Ba3LaMg10Si6 (I4mm) was studied in r²SCAN, where its cell volume per atom equals 24.8 Å^3/atom.
Zr substituting for Cr (12-fold site) in Cr (Pm-3n) (1 in 32) was studied in r²SCAN+SOC (remark: doubtful: it includes the strain energy of another functional's geometry), where its substitutional energy equals 2.49 eV.